At the one-shot HSE06 on r²SCAN+rVV10 orbitals and geometries level, a vacuum-separated HfO2 (001) slab containing 6 cation planes and constructed from the non-centrosymmetric orthorhombic structure (space group Pca2_1) (polar c axis, 1 × 2 in-plane cell, 2 OH⁻/H⁺ pairs (OH⁻ added to the positive face, H⁺ to the negative face), Al_Hf and F_O co-doping at 1 and 1 per 52 Å² cell, dopants at the negative face in its outermost cation layer) (remark: the same calculation in r2SCAN+rVV10 missed its lab check; includes a rearrangement of a face with the dopants in the middle) shows an energy change on moving Al from the slab center to the given site (negative if downhill) of -1.195 eV per Al.

According to one-shot HSE06 on r²SCAN+rVV10 orbitals and geometries, a freestanding (110)-oriented rutile GeO2 (P42/mnm) film 6 cation layers thick (Al-doped on Ge sites in a 2×1 cell, 2 Al and 1 O vacancy per 36 Å² cell, bare, dopants in the outermost cation layer) (remark: the same calculation in r2SCAN+rVV10 missed its lab check) has an energy change on moving Al from the slab center to the given site (negative if downhill) of -0.459 eV per Al.

At the PBEsol on r²SCAN+rVV10 geometries level, a substrate-free ZrO2 film 6 cation layers thick, cut parallel to the (001) plane of the monoclinic P21/c crystal ((2×1) surface supercell, unpassivated, 1 Al_Zr + 1 F_O per 54 Å², dopants in the subsurface (second) cation layer) (remark: the same calculation in r2SCAN+rVV10 missed its lab check) shows an energy change on moving Al from the slab center to the given site (negative if downhill) of -0.520 eV per Al.